Formula  Symmetry  Case  Method  Remark  Result
W2C  P-31m  Ni migration by the vacancy mechanism, on W's site, paired with a vacancy of W  HSE06 on r²SCAN geometries  not checked against measurements; a hybrid on so coarse a k-mesh is unreliable in a metal; activation energies built on it missed their lab check  migration barrier within the (001) plane 2.93 eV
orthorhombic molybdenum hemicarbide  Pbcn  Ru diffusion via vacancies, Mo-site substitution plus Mo vacancy, a < c < b cell convention  r²SCAN  not checked against measurements; a lower path may be missing; activation energies built on it missed their lab check  activation energy for migration in the [001] direction 2.71 eV; upper limit of the migration energy within the (010) plane 2.86 eV; upper bound on the migration barrier for three-dimensional diffusion 2.87 eV; energy of the highest solute–vacancy exchange transition state above the lowest-energy solute–vacancy pair 2.71 eV